Calculated properties

- TiBe3 [R-3m]: DFT (r2SCAN) D(E) averaged from about 0.4 eV below to about 0.4 eV above EF 0.335 states/eV per atom, spin polarisation in the vicinity of the Fermi level 0.92 %, highest spin moment of any atom 0.752 μ_B
- Nb3Ti4ZrN8 [R3m], +1% uniaxial strain along [0001]: DFT (LDA) D(E) averaged from about 0.4 eV below to about 0.4 eV above EF 0.396 states/eV per atom, strain energy 1.170 meV atom⁻¹, longitudinal stress in uniaxial tension (+) or compression (−) 3.604 GPa
- orthorhombic Cu3LaBa2O7: vdW-DF2 (remark: doubtful) D(E) averaged from about 0.4 eV below to about 0.4 eV above EF 0.339 states/eV per atom
- VHf2N3 [P2/m], -1.2% biaxial strain in the (001) plane: DFT (PBEsol) D(E) averaged from about 0.4 eV below to about 0.4 eV above EF 0.435 states/eV per atom, spin polarisation in the vicinity of the Fermi level 15.83 %, highest spin moment of any atom 1.083 μ_B, strain energy 4.377 meV atom⁻¹, average of the two in-plane principal stresses (tension taken as positive) -5.601 GPa
- PbSi2 [P3m1], on the lattice of SnSi2: DFT (r2SCAN) D(E) averaged from about 0.4 eV below to about 0.4 eV above EF 0.138 states/eV per atom
- Zn3Ni2Si [Fd-3m]: DFT (PBE) (remark: doubtful) D(E) averaged from about 0.4 eV below to about 0.4 eV above EF 0.317 states/eV per atom
- klockmannite CuSe: DFT (PBEsol) D(E) averaged from about 0.4 eV below to about 0.4 eV above EF 0.331 states/eV per atom
- In6P2As3Sb [P3m1], +2% biaxial strain in the (0001) plane: DFT (r2SCAN) D(E) averaged from about 0.4 eV below to about 0.4 eV above EF 0.431 states/eV per atom, strain energy 5.738 meV atom⁻¹, average of the two in-plane principal stresses (tension taken as positive) 1.867 GPa